Computed values

Formula & Space group & System & Method & Calculated largest energy gap near the Fermi level [eV] & Calculated gap between the highest occupied and lowest unoccupied levels [eV] \\
\hline
Ge2 Si7 Sn3 & #6 & P replacing Ge (next to 3 Si and 1 Sn), 1 in 8 & r2SCAN+rVV10 & 0.384 & 0.000 \\